First-principles data

Compound & Space group & Functional & Remark & Result \\
\hline
Li4FeH6 & Im-3m & r²SCAN + SOC & - & valence split off energy 0.077 eV; valence spin splitting 0.00 meV; valence spin splitting coefficient α 0.00 eV Å; conduction spin splitting 0.00 meV; conduction spin splitting coefficient α 0.00 eV Å \\
Cr1 F6 Rb2 & Fm-3m & r²SCAN+U & - & site moments (Cr) 1.63 μB \\
N1 Ni1 Zr2 & Cmcm & DFT (r2SCAN) & - & mean Bader charge (Zr) 1.57 e; mean Bader charge (Ni) -1.20 e; mean Bader charge (N) -1.94 e \\
Ag1 Pt1 Zn2 & Pmmm & DFT (r2SCAN) & - & unscreened plasma energy of free electrons 7.80 eV; least unscreened plasma energy over polarisations 6.94 eV; plasmonic quality −ε1/ε2 at 633 nm 2.0; sunlight absorbed by an opaque piece 26 %; daylight through a 10 nm film 50 %; width of hyperbolic range 0.00 eV \\
Am1 Cl3 Cs1 & P4/mbm & r²SCAN+rVV10 & - & nearest neighbours (Am–Cl) 2.82 Å; nearest neighbours (Cs–Cl) 3.51 Å \\
O9 Si3 Sn1 Sr1 & P-6c2 & r²SCAN + SOC & - & valence spin splitting 6 meV; conduction spin splitting 0.00 meV \\
Cl8 Cs3 W1 & Cmc21 & r²SCAN+U+rVV10 & - & electrons per atom (filled shells, Cs 5p) 6.0; band centre from the valence band top (filled shells, Cs 5p) -6.72 eV; electrons per atom (filled shells, W 5d) 4.1; electrons per atom (filled shells, Cl 3p) 5.5; band centre from the valence band top (filled shells, Cl 3p) -2.37 eV \\
P4 Rh1 Si4 & P1 & DFT (r2SCAN) & - & elastic constant (C44) 46.3 GPa; elastic constant (C55) 35.7 GPa; elastic constant (C66) 61.5 GPa; elastic constant (C14) 2.8 GPa; elastic constant (C15) -5.5 GPa; elastic constant (C16) 0.4 GPa \\
Cs2 N2 S1 & C2/c & r²SCAN+rVV10 & - & electron density of states mass 2.4 m_e; effective density of conduction states at 300 K 9.5e+19 per cm³; distance to the next conduction band 0.00 eV; hole mass 2.6 m_e; hole density of states mass 6.7 m_e; effective density of valence states at 300 K 4.3e+20 per cm³ \\
Ba2ZnTaO6 & Fm-3m & DFT (r2SCAN) & - & mean Bader charge (Ba) 1.60 e; mean Bader charge (Zn) 1.44 e; mean Bader charge (Ta) 2.92 e; mean Bader charge (O) -1.26 e \\
O10 Pa4 Pu1 & R-3m & DFT (r2SCAN) & - & sizes of spin moments (with spin-orbit coupling, Pa) 0.24 μB; sizes of spin moments (with spin-orbit coupling, Pu) 4.25 μB; net spin moment (with spin-orbit coupling) 4.80 μB per formula unit \\
Ag1 N1 Sc2 Y1 & P4/mmm & DFT (r2SCAN) & - & plasma frequency 2.35 eV; rms Fermi velocity 2.52 ×10⁵ m/s; resistivity times mean free path 26.8 ×10⁻¹⁶ Ω m²; lowest plasma frequency 1.99 eV; highest plasma frequency 2.52 eV; resistivity times mean free path along best axis 24.3 ×10⁻¹⁶ Ω m² \\
Ga1 In1 Sr1 & C2/m & DFT (r2SCAN) & - & mean interband ε2 from 800 to 2500 nm 28 \\
K3TcO2(CN)4 & P-1 & DFT (r2SCAN) & - & electrons per atom (filled shells, K 3p) 6.0; band centre from the valence band top (filled shells, K 3p) -11.74 eV; electrons per atom (filled shells, Tc 4d) 5.0; band centre from the valence band top (filled shells, Tc 4d) -3.22 eV; electrons per atom (filled shells, C 2p) 2.5; band centre from the valence band top (filled shells, C 2p) -3.06 eV \\
Sm1 Zn12 & I4/mmm & DFT (r2SCAN) & - & states at the Fermi level 0.18 per eV per atom \\
Ag5 Al5 La2 & Pmmm & DFT (r2SCAN) & - & permittivity at 633 nm (ε1) -1.6; permittivity at 633 nm (ε2) 24 \\
Ce1 I6 Na2 Tl1 & R3 & hybrid DFT (HSE06) & - & sizes of the largest moments within atomic spheres (Ce) 1.01 μB \\
Cu8 In2 Zn1 & Immm & DFT (r2SCAN) & - & states at the Fermi level per eV per atom of its element (Cu 3d) 0.092; states at the Fermi level per eV per atom of its element (Zn 3d) 0.007; states at the Fermi level per eV per atom of its element (In 5s) 0.090; states at the Fermi level per eV per atom of its element (In 5p) 0.40 \\
C6H8Na2O11S2 & P-1 & r²SCAN+rVV10 shifted to the HSE06 gap & - & refractive index at 589 nm (at 17° from a) 1.56; refractive index at 589 nm (at 16° from c) 1.81; refractive index at 589 nm (at 14° from b) 1.85 \\
TiPdCuIn & F-43m & DFT (r2SCAN) & metallic, and in good metals electrons carry most of the heat & electronic thermal conductivity by Wiedemann Franz at 300 K (PBEsol) 13 W/(m K); bulk over shear modulus 4.01; longitudinal sound speed 4.72 km/s; transverse sound speed 2.04 km/s; mean sound speed 2.31 km/s; Debye temperature 274 K; minimum lattice thermal conductivity 0.78 W/(m K) \\
Al9 Rh2 Y1 & I41/amd & DFT (r2SCAN) & - & absorption of a small sphere in water (400 to 700 nm) 12 μm²/μm³; absorption of a small sphere in water (700 to 1350 nm) 4.1 μm²/μm³ \\
Ca2 Cl8 Ge1 Pb1 & P2/m & DFT (r2SCAN) & - & r2SCAN gap without the coupling 3.56 eV \\
Cr2 Li1 O8 Rb3 & P-3m1 & DFT (r2SCAN) & - & distance to the next valence band 0.00 eV \\
Br7 Ga1 Rb4 & C2 & hybrid DFT (HSE06) & - & calculated least direct gap 3.74 eV; calculated band gap with spin-orbit coupling 3.67 eV \\